Computed values

r2SCAN+rVV10 on rescaled rev-vdW-DF2 geometries predicts that Al-terminated Al₃Ti(110) with one Al atom in the surface plane replaced by Sc (remark: the same calculation in rev-vdW-DF2 missed its lab check on pure metals) has an E_sub (Sc replacing Al, solid Sc and Al as references) of 0.41 eV and an energy change on moving the impurity to this site from an equivalent site 5.4 Å below the surface of -0.76 eV. RPBE on rescaled rev-vdW-DF2 geometries predicts that hafnium replacing one tantalum atom 0.6 Å below the nitrogen-terminated (101̄1) face of ε-phase TaN (remark: the same calculation in rev-vdW-DF2 missed its lab check on pure metals) has an E_sub (Hf replacing Ta, solid Hf and Ta as references) of -1.32 eV and an energy change on moving the impurity to this site from an equivalent site 3.7 Å below the surface of -0.11 eV.